amorphous In-Ga-O with In:Ga = 1:5, Ga atom (bonded to 4 O; 3.60 Å from the defect) at an O vacancy holding one H (charge +1; as H on metal; the missing O was bonded to 1 In and 2 Ga; nearest metals Ga at 1.7 Å, In at 2.2 Å, Ga at 2.8 Å, Ga at 3.0 Å and Ga at 3.3 Å) by LAK on r2SCAN geometries (remark: such values missed their lab check; a learned potential made the glass; includes a lasting rearrangement of the glass) -> ⁷¹Ga quadrupole coupling constant (C_Q) -21.8 MHz
a-InGaZnO (In:Ga:Zn = 1:4:1), Ga atom (bonded to 4 O; 3.75 Å from the defect) at an O vacancy (charge +2; the missing O was bonded to 2 Ga and 1 Zn; nearest metals Ga at 2.3 Å, Zn at 2.4 Å, Ga at 2.6 Å, Ga at 3.5 Å and Ga at 3.6 Å) by HSE06 on r2SCAN geometries (remark: such values missed their lab check; a learned potential made the glass) -> ⁷¹Ga quadrupole coupling constant (C_Q) 11.8 MHz
amorphous Ga-Zn oxide (Ga:Zn = 5:1), Ga atom (bonded to 5 O at 1.86 to 2.11 Å), defect-free, quenched sample 5 by LAK on r2SCAN geometries (remark: such values missed their lab check; a learned potential made the glass) -> ⁷¹Ga quadrupole coupling constant (C_Q) -16.9 MHz
amorphous Ga-Zn-O with Ga:Zn = 2:1, Ga atom (bonded to 5 O; 3.90 Å from the defect) at an O vacancy (charge +2; the missing O was bonded to 3 Ga; nearest metals Ga at 2.7 Å, Ga at 2.7 Å, Ga at 3.3 Å, Zn at 3.3 Å and Ga at 3.3 Å) by r²SCAN (remark: such values missed their lab check; a learned potential made the glass) -> ⁷¹Ga quadrupole coupling constant (C_Q) 4.5 MHz, EFG asymmetry parameter η 0.59
amorphous In-Ga-O with In:Ga = 1:2, Ga atom (bonded to 5 O at 1.83 to 2.28 Å), quenched sample no. 6, free of defects by LAK on r2SCAN geometries (remark: such values missed their lab check; a learned potential made the glass) -> ⁷¹Ga quadrupole coupling constant (C_Q) 16.4 MHz
Ga2O3 with an amorphous structure, Ga atom (bonded to 5 O; 3.78 Å from the defect) at interstitial H (charge -1; as a hydroxyl; nearest metals Ga at 2.4 Å, Ga at 2.5 Å, Ga at 2.7 Å, Ga at 2.7 Å and Ga at 2.8 Å) by HSE06 on r2SCAN geometries (remark: such values missed their lab check; a learned potential made the glass; metals trap two of the electrons; the sign means little, as η is near 1) -> ⁷¹Ga quadrupole coupling constant (C_Q) -22.6 MHz